DFT results

Task: estimate the GGA-PBEsol result for a neutral Sn vacancy (next to 14 Li) in Li<sub>7</sub>Sn<sub>2</sub> (space group Cmmm, orthorhombic) (36-atom supercell).
Answer: density of states N(E) averaged over approximately E<sub>F</sub> ± 0.4 eV 0.222 states/eV per atom

Task: estimate the GGA-PBEsol result for Ag<sub>2</sub>GeO<sub>3</sub> (1 0 0) (space group Pmmn, orthorhombic) (6.1 Å thick film).
Answer: average nearest-neighbor distance ⟨d<sub>NN</sub>⟩ 1.874 Å, film thickness measured between the outermost atomic centers 5.245 Å and shortest nearest-neighbor distance 1.689 Å

Q: What does GGA-PBE give for MoGeSi (space group I4mm, tetragonal)?
A: The density of states N(E) averaged over approximately E<sub>F</sub> ± 0.4 eV is 0.175 states/eV per atom.

Q: What does PBE+D4 give for a neutral Ga-on-Al antisite (site 3 of 3) in GaAl5As6 (space group C2/m) (36-atom cell, from the pure elements) (remark: doubtful: it includes the strain energy of another functional's geometry)?
A: The ΔE<sub>f</sub> is 0.53 eV.

Task: estimate the r²SCAN result for ZnGeAs<sub>2</sub> (11-20) (space group R3m, rhombohedral) (8.0 Å thick film) (remark: doubtful: it includes the strain energy of another functional's geometry).
Answer: specific surface energy 0.58 J/m²

Task: estimate the HSE result for the (001) surface of rock-salt PbTe (space group Fm-3m) (12.9 Å film).
Answer: theoretical VBM–CBM gap 1.50 eV
Experiment gives bulk PbTe (rock-salt, Fm-3m) a band gap of 0.3 eV.

Q: What does PBE0@PBE give for chalcopyrite AgGaS<sub>2</sub> (1 1 0) (space group I-42d, tetragonal) (18.0 Å thick film)?
A: The ionization potential (IP) is 7.11 eV.

Task: estimate the rSCAN result for ordered Ga<sub>0.5</sub>Al<sub>0.5</sub>N (11-20) (space group R3m, rhombohedral) (9.5 Å thick film).
Answer: ionization potential (IP) 5.97 eV